First-principles data

Within DFT-r2SCAN, MAX-phase InZr2N (uniaxial strain ∥ [0001]: +0.5%) is found to have an average DOS within approximately ±0.2 eV of the Fermi level of 0.405 states/eV per atom, an energy difference ΔE with respect to the unstrained lattice of 0.253 meV atom⁻¹ and a uniaxial tensile stress (negative in compression) of 0.867 GPa. Within MACE-MPA-0 (machine-learned potential), GaCr3Mn2S8 (R-3m) (remark: not the ground state) is found to have a stiffness matrix element C44 of 18.82 GPa, a Poisson's ratio from the Hill-averaged bulk and shear moduli of 0.353, a polycrystalline longitudinal elastic wave velocity v_l of 5.436 km/s, a speed of sound (shear waves, polycrystal) of 2.594 km/s and a Debye temperature (elastic) of 325.0 K. Within PET-OMat-S (machine-learned potential), AuCo2Zr2 (Immm) (remark: without LO-TO splitting) is found to have a top zone-centre optical mode of 270 cm^-1. Pd2FeMn (I4/mmm) was studied in r2SCAN-L (remark: not the ground state), where its volume equals 14.7 Å³/atom. Sc2InO (R-3m) was studied in MACE-MPA-0 (machine-learned potential), where its lowest zone-centre optic mode frequency (negative when imaginary) equals 94.74 cm^-1. Within r2SCAN+rVV10, SiBr4 (C2/c) is found to have an energy at which optical absorption first reaches 10 per micrometre of 5.382 eV, a reflectance R at λ = 589 nm of 7.845 %, a n at 589 nm of 1.778, an extinction coefficient κ (λ = 589 nm) of 0.000, a n at 193 nm of 2.486 and an extinction coefficient κ (λ = 193 nm) of 0.384. Sc2CF2 (P-3m1) was studied in M08-SO, where its calculated electronic band gap equals 4.37 eV. Zn2TlCsP2 (P-3m1) was studied in DFT-PBEsol, where its formation energy from the elements equals -0.22 eV per atom.